compound; space group; case; functional; remark; largest local magnetic moment (spin contribution) [μB]
Pb2RuSrO6; P21/c; (0 0 1) surface plane, 16.6 Å film; HSE06; -; 1.554
hexagonal Gd2O3; P-3m1; (11-20) surface, 5.6 Å film; PBEsol; -; 6.849
DyNbO4; C2/c; (010) surface, 5.5 Å film; r2SCAN; -; 4.870
Sn2VTi2S10; C2/m; -; HSEsol; -; 1.073
MnZnTi2O6; R3; In substituting for Zn, 1 in 4; r2SCAN; -; 4.242
ordered InP0.75Sb0.25; Pmm2; neutral Sb vacancy defect, 32-atom cell; PBEsol; doubtful: the result may have an error that comes from the set-up or the analysis; 0.060
MnNaSi2O6; C2/c; (1 1 0) surface plane, 12.6 Å film; r2SCAN+rVV10; -; 3.436
monoclinic NbGdO4; -; Ru incorporated on the Nb sublattice, 1 in 4; PBEsol; -; 6.873
PbFCl-type GdOCl; -; (1 0 0) surface plane, 3.9 Å film; HSE06; -; 6.846
CoBaTe2O8; C2/m; (1 0 0) surface plane, 12.7 Å film; HLE16; -; 2.677
ScAgH4Cr2O10; P-1; neutral O vacancy (site 3 of 5), 36-atom cell; PBEsol; doubtful: differences from other cells or methods may come from unequal k-meshes, smearings or other settings; 0.744
CrGe2F6; P-1; -; r2SCAN+rVV10; -; 3.326
MgMn2F6; R-3; (0001) surface, 15.2 Å film; r2SCAN; -; 4.417
AuURbSe3; Cmcm; (1 1 0) surface plane, 4.0 Å film; LDA; -; 1.948
SnMnFe2N; P4/mmm; Ga incorporated on the Sn sublattice, 25% Ga; vdW-DF; -; 1.322
CrMnF5; C2/c; -; r2SCAN+rVV10; -; 4.333